DFT results

GaN (space group No. 186), Ga-site Mn at a full basal ⟨a⟩ screw dislocation, Burgers vector 1/3⟨11-20⟩, line along ⟨11-20⟩, core structure: shuffle set, in the middle of a six-membered ring, one defect per 12.7 Å of line
functional: HSE06 on r2SCAN geometries
remark: the same calculation in r2SCAN missed its lab check in Si
binding energy to the dislocation (positive if they attract, Fermi level 0.16 eV above the valence band): 0.79 eV
binding energy to the dislocation (positive if they attract, Fermi level 2.98 eV above the valence band): 0.87 eV

Pt (space group No. 225), Cl_i at the 1/2⟨110⟩ 60° dislocation, Burgers vector 1/2⟨110⟩, line along ⟨110⟩, glide plane (111), one defect per 8.3 Å of line
functional: RPBE on PBEsol geometries
remark: the same calculation in r2SCAN missed its lab check in other metals
binding energy to the dislocation (positive if they attract): 3.81 eV

Ta (space group No. 229), Mo_Ta at the 1/2⟨111⟩ screw dislocation, Burgers vector 1/2⟨111⟩, line along ⟨111⟩, one defect per 8.5 Å of line
functional: RPBE on PBEsol geometries
remark: the same calculation in r2SCAN missed its lab check; only the best place tried, as it's hardly bound or is repelled
binding energy to the dislocation (positive if they attract): 0.00 eV

InP (space group No. 216), Cu_i at the 30° P-core Shockley partial, Burgers vector 1/6⟨112⟩, line along ⟨110⟩, glide plane (111), core structure: glide set, with its core atoms paired along the line, one defect per 16.7 Å of line
functional: r2SCAN
remark: this method missed its lab check in Si; includes the potential of a charged line, which depends on the cell
binding energy to the dislocation (positive if they attract, Fermi level 0.49 eV above the valence band): 0.77 eV
binding energy to the dislocation (positive if they attract, Fermi level 0.99 eV above the valence band): 1.77 eV

SiC (space group No. 216), O_i at the 90° C-core Shockley partial, Burgers vector 1/6⟨112⟩, line along ⟨110⟩, glide plane (111), core structure: glide set, with the double-period reconstruction, one defect per 12.3 Å of line
functional: HSE06 on r2SCAN geometries
remark: the same calculation in r2SCAN missed its lab check in Si; the core shifts or is rebuilt, so it depends on the defects' spacing
binding energy to the dislocation (positive if they attract, Fermi level at mid-gap, charge +2 at the core and 0 in the bulk): 4.62 eV

AlSb (space group F-43m), Zn on Al's site at the Sb core of the 30° Shockley partial, Burgers vector 1/6⟨112⟩, line along ⟨110⟩, glide plane (111), core structure: glide set, with its core atoms paired along the line, one defect per 17.5 Å of line
functional: r2SCAN
remark: this method missed its lab check in Si; includes the potential of a charged line, which depends on the cell
binding energy to the dislocation (positive if they attract, charge -1): 0.30 eV

Ge (space group No. 227), substitutional In on the Ge site at the Lomer dislocation core, Burgers vector 1/2⟨110⟩, line along ⟨110⟩, glide plane (001), core structure: 5/7 ring, one defect per 16.1 Å of line
functional: dielectric-dependent r2SCAN hybrid on r2SCAN geometries
remark: the same calculation in r2SCAN missed its lab check in Si; an electronic state is unsure; the crystal between the cell's cores is strongly sheared
binding energy to the dislocation (positive if they attract, charge -1): 1.19 eV

Si (space group Fd-3m), Sn on Si's site at the Frank partial of vacancy type, Burgers vector 1/3⟨111⟩, line along ⟨110⟩, fault plane (111), core structure: 5/7 ring, with every atom fourfold, one defect per 15.4 Å of line
functional: r2SCAN
remark: this method missed its lab check
binding energy to the dislocation (positive if they attract, Fermi level 0.15 eV above the valence band): 0.69 eV
binding energy to the dislocation (positive if they attract, Fermi level 0.54 eV above the valence band): 0.69 eV